[r²SCAN] cubic ZnS (F-43m) doped with Al on 1.56% of the Zn sites (4.0×10²⁰ cm⁻³), periodic neutral impurities, r2SCAN lattice of the undoped host (remark: not checked against measurements): spin-orbit-induced change in the band-filling energy EF − Ec of the undoped host at equivalent rigid-band electron doping = 0.000 eV
[r²SCAN] ZnTe (F-43m) at 6.25% Cl occupancy of the Te site (1.1×10²¹ Cl atoms per cm³), periodic neutral dopants, pristine r2SCAN+rVV10 cell (remark: not checked against measurements): spin-orbit-induced change in the band-filling energy EF − Ec of the undoped host at equivalent rigid-band electron doping = -0.004 eV
[r²SCAN] BAs (F-43m) at 6.25% Si occupancy of the B site (2.3×10²¹ Si atoms per cm³), periodic neutral impurities, r2SCAN lattice of the undoped host (remark: not checked against measurements): spin-orbit-induced change in the band-filling energy EF − Ec of the undoped host at equivalent rigid-band electron doping = 0.000 eV